{"formula": "cubic ZnS (F-43m) with a 1.56% In fraction on the Zn sublattice (4.0×10²⁰ cm⁻³)", "case": "neutral dopants on a regular lattice, r2SCAN cell of the dopant-free crystal, SOC off", "xc": "LAK on r2SCAN geometries", "remark": "not checked against measurements", "calculated centroid of the majority-spin In s-derived in-gap level, measured from the valence band maximum [eV]": 2.71, "calculated bottom of the majority-spin In s level in the gap above the valence band edge [eV]": 2.56, "calculated E_top of the majority-spin In s gap level − E_VBM [eV]": 2.74, "occupation of the In s level in the gap, majority spin [%]": 100, "fraction of the majority-spin In s in-gap state localized on In [%]": 43}